Calculated properties

| crystal | space group | case | functional | remark | result |
|---|---|---|---|---|---|
| trigonal ZrSeTe | #156 | nanosheet, N = 2 layers | PBE+D3(BJ) | - | density of states within about 0.2 eV of the Fermi level 0.252 states/eV per atom |
| (10-10) trigonal gold copper germanide AuCuGe2 surface | #164 | 13.7-Å-thick slab | DFT-PBE | doubtful | density of states within about 0.2 eV of the Fermi level 0.358 states/eV per atom |
| NbSiC2 | R3m | (11-20) surface, 8.0 Å film | DFT-PBE | - | density of states within about 0.2 eV of the Fermi level 0.296 states/eV per atom |
| Zr3CN2 | Immm | (010) surface, 4.6 Å film | DFT (LDA) | - | density of states within about 0.2 eV of the Fermi level 0.402 states/eV per atom |
| iron nickel boride FeNiB2 | - | (010)-oriented slab, with a thickness of about 9 Å, orientation given in the ordered crystal's own axes | DFT (LDA) | - | density of states within about 0.2 eV of the Fermi level 0.463 states/eV per atom |
| calcium palladium arsenide CaPd2As2 | - | (100)-oriented slab, with a thickness of about 9 Å, orientation given in the ordered crystal's own axes | DFT (r2SCAN) | doubtful | density of states within about 0.2 eV of the Fermi level 0.402 states/eV per atom |
| hexagonal intermetallic AuAg | #187 | - | AM05 | doubtful | density of states within about 0.2 eV of the Fermi level 0.297 states/eV per atom |
| (10-10) trigonal intermetallic Fe3Co3NiPd2 surface | #157 | 7.7-Å-thick slab | DFT-PBEsol | doubtful | density of states within about 0.2 eV of the Fermi level 1.098 states/eV per atom; largest spin moment on one atom 2.877 μB |
| PtSn4 | Ccce | (001) surface, 13.1 Å film | WC | - | density of states within about 0.2 eV of the Fermi level 0.488 states/eV per atom |
| (100) FeB-type TiSi surface | - | 12.9-Å-thick slab | DFT-PBEsol | - | density of states within about 0.2 eV of the Fermi level 0.530 states/eV per atom |
| rock-salt NbC | Fm-3m | (001) surface, 8.9 Å film | DFT-PBEsol | - | density of states within about 0.2 eV of the Fermi level 0.400 states/eV per atom |
| orthorhombic PtSi | Pnma | (100) surface, 8.5 Å film | DFT-PBE | - | density of states within about 0.2 eV of the Fermi level 0.331 states/eV per atom |